Formula, Method, Remark, Result
non-crystalline tantalum hafnium oxide (Hf/(Ta+Hf) = 0.48), r2SCAN+rVV10, a learned potential made the glass, density 8.468 g/cm³; Young's modulus 115 GPa; mean coordination of the cations 6.03; mean bond length 2.039 Å; formation energy -3.33 eV/atom
non-crystalline tin tungsten gallium oxide (Sn0.79W0.13Ga0.08O2.09), r2SCAN+rVV10, a learned potential made the glass, density 6.400 g/cm³; Young's modulus 105 GPa; mean coordination of the cations 5.64; mean bond length 2.028 Å; formation energy -1.82 eV/atom
"non-crystalline tin zinc zirconium oxide (Zn/(Sn+Zn+Zr) = 0.3, Zr/(Sn+Zn+Zr) = 0.2)", r2SCAN+rVV10, a learned potential made the glass, density 6.152 g/cm³; Young's modulus 127 GPa; mean coordination of the cations 5.58; mean bond length 2.070 Å; formation energy -2.13 eV/atom
non-crystalline titanium lanthanum oxide (La/(Ti+La) = 0.28), r2SCAN+rVV10, a learned potential made the glass, density 4.795 g/cm³; Young's modulus 109 GPa; mean coordination of the cations 6.28; mean bond length 2.151 Å; formation energy -3.49 eV/atom
non-crystalline IGO (In:Ga = 58:42), r2SCAN+rVV10, a learned potential made the glass, density 6.256 g/cm³; Young's modulus 113 GPa; mean coordination of the cations 5.17; mean bond length 2.056 Å; formation energy -1.88 eV/atom
"non-crystalline tantalum bismuth hafnium titanium oxide (Bi/(Ta+Bi+Hf+Ti) = 0.19, Hf/(Ta+Bi+Hf+Ti) = 0.18, Ti/(Ta+Bi+Hf+Ti) = 0.16)", r2SCAN+rVV10, a learned potential made the glass, density 7.695 g/cm³; Young's modulus 97.5 GPa; mean coordination of the cations 5.78; mean bond length 2.053 Å; formation energy -2.94 eV/atom
amorphous Al63Y28Si9 oxide, r2SCAN+rVV10, a learned potential made the glass, density 3.673 g/cm³; Young's modulus 121 GPa; mean coordination of the cations 4.89; mean bond length 1.965 Å; formation energy -3.39 eV/atom
non-crystalline tantalum hafnium oxide (Hf/(Ta+Hf) = 0.4), r2SCAN+rVV10, a learned potential made the glass, density 8.360 g/cm³; Young's modulus 120 GPa; mean coordination of the cations 6.02; mean bond length 2.028 Å; formation energy -3.28 eV/atom
"non-crystalline SiCaON (32 at.% Si, 9.6 at.% Ca, 28 at.% O and 30.4 at.% N)", r2SCAN+rVV10, a learned potential made the glass, density 2.823 g/cm³; Young's modulus 126 GPa; mean coordination of the cations 4.46; mean bond length 1.938 Å; formation energy -2.04 eV/atom
"non-crystalline Se-Si (5 at.% Si, balance Se)", r2SCAN+rVV10, a learned potential made the glass, density 4.100 g/cm³; Young's modulus 11.6 GPa; mean coordination 2.10; mean bond length 2.345 Å; formation energy 0.0185 eV/atom
"non-crystalline Te-Sb-Se (32 at.% Sb and 13 at.% Se, balance Te)", r2SCAN+rVV10, a learned potential made the glass, density 5.723 g/cm³; Young's modulus 21.4 GPa; mean coordination 2.54; mean bond length 2.836 Å; formation energy -0.0205 eV/atom
"non-crystalline indium germanium silicon zinc oxide (Ge/(In+Ge+Si+Zn) = 0.22, Si/(In+Ge+Si+Zn) = 0.14, Zn/(In+Ge+Si+Zn) = 0.13)", r2SCAN+rVV10, a learned potential made the glass, density 5.525 g/cm³; Young's modulus 87.0 GPa; mean coordination of the cations 4.98; mean bond length 2.006 Å; formation energy -1.94 eV/atom